LiB (P63/mmc) | r2SCAN+rVV10, with faces that a learned potential relaxed and DFT didn't | nanoparticle formation energy ΔE$_{f}$ at a size of 5 nm, using slab models relaxed only with a machine-learned interatomic potential -0.107 eV atom⁻¹
CsC7Bi3 (P-6) | r2SCAN+rVV10, with faces that a learned potential relaxed and DFT didn't | nanoparticle formation energy ΔE$_{f}$ at a size of 5 nm, using slab models relaxed only with a machine-learned interatomic potential 0.080 eV atom⁻¹
TiIrGe (F$\bar{4}$3m, #216) | r2SCAN, with faces that a learned potential relaxed and DFT didn't | nanoparticle formation energy ΔE$_{f}$ at a size of 5 nm, using slab models relaxed only with a machine-learned interatomic potential -0.496 eV atom⁻¹
Zr$_{2}$O$_{3}$ (P$\bar{4}$m2, #115) | r2SCAN, with faces that a learned potential relaxed and DFT didn't | nanoparticle formation energy ΔE$_{f}$ at a size of 5 nm, using slab models relaxed only with a machine-learned interatomic potential -3.220 eV atom⁻¹
InNb$_{3}$O$_{6}$ (P$\bar{6}$2m, #189) | r2SCAN+rVV10, with faces that a learned potential relaxed and DFT didn't | nanoparticle formation energy ΔE$_{f}$ at a size of 5 nm, using slab models relaxed only with a machine-learned interatomic potential -2.275 eV atom⁻¹
Ca$_{2}$MnAsN (P4/mmm, #123) | r2SCAN, with faces that a learned potential relaxed and DFT didn't | nanoparticle formation energy ΔE$_{f}$ at a size of 5 nm, using slab models relaxed only with a machine-learned interatomic potential -0.925 eV atom⁻¹
Ta$_{27}$Se$_{8}$S$_{4}$ (C2/m, #12) | r2SCAN, with faces that a learned potential relaxed and DFT didn't | nanoparticle formation energy ΔE$_{f}$ at a size of 5 nm, using slab models relaxed only with a machine-learned interatomic potential -0.321 eV atom⁻¹
Rb$_{5}$NaAl$_{3}$O$_{3}$(BO$_{3}$)$_{3}$ (P$\bar{6}$, #174) | r2SCAN, with faces that a learned potential relaxed and DFT didn't | nanoparticle formation energy ΔE$_{f}$ at a size of 5 nm, using slab models relaxed only with a machine-learned interatomic potential -2.458 eV atom⁻¹
InV$_{2}$Cl$_{6}$ (P2/m, #10), face: (0 0 1) | r2SCAN+rVV10, with faces that a learned potential relaxed and DFT didn't | nanoparticle formation energy ΔE$_{f}$ at a size of 5 nm, using slab models relaxed only with a machine-learned interatomic potential -1.503 eV atom⁻¹
CaNi$_{4}$O$_{8}$ (P6$_{3}$/mmc, #194) | r2SCAN+U+rVV10, with faces that a learned potential relaxed and DFT didn't | nanoparticle formation energy ΔE$_{f}$ at a size of 5 nm, using slab models relaxed only with a machine-learned interatomic potential -1.124 eV atom⁻¹
Pr$_{2}$CoRu$_{3}$Si$_{4}$ (P$\bar{4}$m2, #115) | r2SCAN, with faces that a learned potential relaxed and DFT didn't | nanoparticle formation energy ΔE$_{f}$ at a size of 5 nm, using slab models relaxed only with a machine-learned interatomic potential -0.562 eV atom⁻¹
K2MgSiS4 (I-42m) | r2SCAN+rVV10, with faces that a learned potential relaxed and DFT didn't | nanoparticle formation energy ΔE$_{f}$ at a size of 5 nm, using slab models relaxed only with a machine-learned interatomic potential -1.304 eV atom⁻¹
KNaMo$_{3}$O$_{10}$ (Pnma, #62) | r2SCAN+U, with faces that a learned potential relaxed and DFT didn't | nanoparticle formation energy ΔE$_{f}$ at a size of 5 nm, using slab models relaxed only with a machine-learned interatomic potential -1.990 eV atom⁻¹
CsY3Hf2O9 (R-3m) | r2SCAN+rVV10, with faces that a learned potential relaxed and DFT didn't | nanoparticle formation energy ΔE$_{f}$ at a size of 5 nm, using slab models relaxed only with a machine-learned interatomic potential -3.523 eV atom⁻¹
hexagonal InGaO$_{3}$ | PBEsol, with faces that a learned potential relaxed and DFT didn't | nanoparticle formation energy ΔE$_{f}$ at a size of 5 nm, using slab models relaxed only with a machine-learned interatomic potential -1.653 eV atom⁻¹
Cs4KBiTaO3 (Cmc21) | r2SCAN+rVV10, with faces that a learned potential relaxed and DFT didn't | nanoparticle formation energy ΔE$_{f}$ at a size of 5 nm, using slab models relaxed only with a machine-learned interatomic potential -1.536 eV atom⁻¹
Fe$_{10}$Si$_{3}$Te$_{3}$ (P2$_{1}$/m, #11) | r2SCAN, with faces that a learned potential relaxed and DFT didn't | nanoparticle formation energy ΔE$_{f}$ at a size of 5 nm, using slab models relaxed only with a machine-learned interatomic potential 0.125 eV atom⁻¹
CaNi3O6 (P63/m) | r2SCAN+U, with faces that a learned potential relaxed and DFT didn't | nanoparticle formation energy ΔE$_{f}$ at a size of 5 nm, using slab models relaxed only with a machine-learned interatomic potential -1.309 eV atom⁻¹
Ti$_{3}$W (Fm$\bar{3}$m, #225), face: (1 0 0) | r2SCAN, with faces that a learned potential relaxed and DFT didn't | nanoparticle formation energy ΔE$_{f}$ at a size of 5 nm, using slab models relaxed only with a machine-learned interatomic potential 0.356 eV atom⁻¹
Ti$_{5}$Si$_{3}$C (P6$_{3}$/mcm, #193), face: (0 0 1) | r2SCAN, with faces that a learned potential relaxed and DFT didn't | nanoparticle formation energy ΔE$_{f}$ at a size of 5 nm, using slab models relaxed only with a machine-learned interatomic potential -0.606 eV atom⁻¹
ZrSiBi (I4/mmm, #139), face: (0 0 1) | r2SCAN+rVV10, with faces that a learned potential relaxed and DFT didn't | nanoparticle formation energy ΔE$_{f}$ at a size of 5 nm, using slab models relaxed only with a machine-learned interatomic potential -0.264 eV atom⁻¹
KGa$_{2}$TiSbO$_{8}$ (P4$_{2}$/m, #84) | r2SCAN, with faces that a learned potential relaxed and DFT didn't | nanoparticle formation energy ΔE$_{f}$ at a size of 5 nm, using slab models relaxed only with a machine-learned interatomic potential -2.151 eV atom⁻¹
Na2Ge3P3 (C2/m) | r2SCAN, with faces that a learned potential relaxed and DFT didn't | nanoparticle formation energy ΔE$_{f}$ at a size of 5 nm, using slab models relaxed only with a machine-learned interatomic potential -0.213 eV atom⁻¹
La (P4/mmm) | r2SCAN+rVV10, with faces that a learned potential relaxed and DFT didn't | nanoparticle formation energy ΔE$_{f}$ at a size of 5 nm, using slab models relaxed only with a machine-learned interatomic potential 0.307 eV atom⁻¹
La$_{5}$Ni$_{3}$Ga$_{2}$Si$_{3}$BrF (R3m, #160) | r2SCAN, with faces that a learned potential relaxed and DFT didn't | nanoparticle formation energy ΔE$_{f}$ at a size of 5 nm, using slab models relaxed only with a machine-learned interatomic potential -1.061 eV atom⁻¹
BaMg$_{4}$Te$_{5}$ (P2$_{1}$3, #198) | r2SCAN+rVV10, with faces that a learned potential relaxed and DFT didn't | nanoparticle formation energy ΔE$_{f}$ at a size of 5 nm, using slab models relaxed only with a machine-learned interatomic potential -1.074 eV atom⁻¹
KYHfTiO$_{6}$ (P2$_{1}$/c, #14) | r2SCAN+rVV10, with faces that a learned potential relaxed and DFT didn't | nanoparticle formation energy ΔE$_{f}$ at a size of 5 nm, using slab models relaxed only with a machine-learned interatomic potential -3.406 eV atom⁻¹
Zr$_{5}$TiGeN$_{2}$Te (Pmmn, #59) | PBEsol, with faces that a learned potential relaxed and DFT didn't | nanoparticle formation energy ΔE$_{f}$ at a size of 5 nm, using slab models relaxed only with a machine-learned interatomic potential -1.011 eV atom⁻¹
NdRuSiF (P4/nmm, #129), face: (0 0 1) | r2SCAN, with faces that a learned potential relaxed and DFT didn't | nanoparticle formation energy ΔE$_{f}$ at a size of 5 nm, using slab models relaxed only with a machine-learned interatomic potential -1.812 eV atom⁻¹
Li$_{2}$Ir (P6$_{3}$/mmc, #194), face: (0 0 1) | r2SCAN, with faces that a learned potential relaxed and DFT didn't | nanoparticle formation energy ΔE$_{f}$ at a size of 5 nm, using slab models relaxed only with a machine-learned interatomic potential -0.026 eV atom⁻¹
La$_{4}$Ni$_{2}$GaSi$_{3}$BrF (R3m, #160) | r2SCAN+rVV10, with faces that a learned potential relaxed and DFT didn't | nanoparticle formation energy ΔE$_{f}$ at a size of 5 nm, using slab models relaxed only with a machine-learned interatomic potential -1.207 eV atom⁻¹
B$_{2}$O$_{3}$ (P$\bar{6}$, #174) | r2SCAN, with faces that a learned potential relaxed and DFT didn't | nanoparticle formation energy ΔE$_{f}$ at a size of 5 nm, using slab models relaxed only with a machine-learned interatomic potential -2.404 eV atom⁻¹